Simulation summary

ωB97M-V with measured sublimation enthalpies and rev-vdW-DF2's formation energy of the solid run on reaction 1/2 [Al(N(CH3)2)3]2(g) + Ni(CH2CHCH2)2(g) → NiAl(s) + 3 CH3NCH2(g) + 2 C2H2(g) + 3/2 H2(g) + 2 CH3(g) (remark: this method missed its lab check) finished: reaction enthalpy at 298 K = 9.31 eV
CCSD(T) with measured sublimation enthalpies and rev-vdW-DF2's formation energy of the solid run on reaction NiCp(NO)(g) + Si2H6(g) → NiSi2(s) + CpH(g) + 5/2 H2(g) + NO(g) finished: reaction enthalpy at 298 K = -0.95 eV
CCSD(T) with measured sublimation enthalpies run on reaction MoO2(acac)2(g) + 11/3 O3(g) → Mo(s) + 10 CO(g) + 7 H2O(g), acac: acetylacetonate finished: reaction enthalpy at 298 K = -22.46 eV
ωB97M-V with measured sublimation enthalpies run on reaction Ir(CH2CHCH2)3(g) + 3/2 CH3OH(g) → Ir(s) + 3 CH3CHCH2(g) + 3/2 HCHO(g) (remark: this method missed its lab check) finished: reaction enthalpy at 298 K = -0.57 eV